First-principles data

orthorhombic cesium zirconium selenide (Cs2ZrSe3) (space group Cmcm, orthorhombic); r²SCAN+rVV10 (remark: without LO-TO splitting); highest zone-center phonon: 296 cm⁻¹
tetragonal La2AgCuO2S2 (space group P-4m2, tetragonal); r²SCAN (remark: has imaginary modes; without LO-TO splitting); highest zone-center phonon: 464 cm⁻¹
VF3·3H2O (space group R3m); r²SCAN+U+rVV10 (remark: without LO-TO splitting); highest zone-center phonon: 3335 cm⁻¹
orthorhombic zinc palladium platinum oxide (ZnPdPt2O6) (space group Cmmm, orthorhombic); r²SCAN (remark: without LO-TO splitting); highest zone-center phonon: 732 cm⁻¹
orthorhombic La-Sn compound LaSn2 (space group Cmmm, orthorhombic); r²SCAN (remark: without LO-TO splitting); highest zone-center phonon: 156 cm⁻¹
Ag3VS4 (space group P-43m); r²SCAN+rVV10 (remark: without LO-TO splitting); highest zone-center phonon: 393 cm⁻¹
orthorhombic strontium vanadium oxide (SrV6O11) (space group Cmcm, orthorhombic); r²SCAN+U (remark: has imaginary modes; without LO-TO splitting); highest zone-center phonon: 717 cm⁻¹
hexagonal Zr-Ti-Ga compound Zr3Ti2Ga3 (space group P6_3/mcm, hexagonal); r²SCAN (remark: without LO-TO splitting); highest zone-center phonon: 264 cm⁻¹
VFeSb (space group F-43m); r²SCAN (remark: without LO-TO splitting); highest zone-center phonon: 248 cm⁻¹
orthorhombic zinc indium molybdenum oxide (ZnInMoO4) (space group Imma, orthorhombic); r²SCAN+U (remark: without LO-TO splitting); highest zone-center phonon: 610 cm⁻¹
AgPSe (space group Pnma); r²SCAN (remark: has imaginary modes; without LO-TO splitting); highest zone-center phonon: 428 cm⁻¹
AuBe5-type HfNi5; r²SCAN (remark: without LO-TO splitting); highest zone-center phonon: 410 cm⁻¹
monoclinic CsCN5 (space group P2_1/c, monoclinic); r²SCAN (remark: without LO-TO splitting); highest zone-center phonon: 1496 cm⁻¹
trigonal barium iron hafnium oxide (Ba3Fe2HfO8) (space group P-3m1, trigonal); r²SCAN+U (remark: has imaginary modes; without LO-TO splitting); highest zone-center phonon: 802 cm⁻¹
CdZn3Se4 (space group Amm2); r²SCAN+rVV10 (remark: without LO-TO splitting); highest zone-center phonon: 219 cm⁻¹
tetragonal Cu9SbAs2S12 (space group I-42m, tetragonal); r²SCAN (remark: without LO-TO splitting); highest zone-center phonon: 343 cm⁻¹